DFT results

compound	symmetry	case	functional	result
Rh2As(100) slab	#225	outermost layer a half layer of As, subsurface 2 Rh	r²SCAN	work function 4.8 eV
BaGeTeO6	#188	N substituting for O (N(O)), at the allowed chemical potentials that minimize its formation energy	r²SCAN with HSE06 band edges	formation energy with Fermi level in mid gap 4.21 eV